First-principles data

DFT-LDA predicts that wurtzite Zn0.67Mg0.33O with indium substituted on 4.17% of cation sites and a compensating cation-vacancy concentration of 2.08% of cation sites (fully relaxed, single Zn29Mg16In2O48 SQS, single domain) (remark: not checked against measurements) has a piezoelectric constant e31 of -0.59 C/m², a piezoelectric constant e15 of -0.46 C/m² and a piezoelectric constant e31,f of a clamped film of -1.73 C/m².